Computed values

| Formula | Space group | Method | Plasma frequency [eV] | Root mean square (RMS) electron velocity on the Fermi surface [×10⁵ m/s] | Resistivity–mean free path product (ρλ) [×10⁻¹⁶ Ω m²] | Smallest principal plasma frequency [eV] | ωp,max [eV] | ρ × λ (best axis) [×10⁻¹⁶ Ω m²] |
|---|---|---|---|---|---|---|---|---|
| Cr5SiB2 | I4/mcm | r²SCAN | 1.86 | 2.04 | 31.1 | 1.32 | 2.08 | 25.3 |
| V2RuIr | Amm2 | r²SCAN | 2.91 | 2.79 | 17.5 | 2.40 | 3.39 | 13.9 |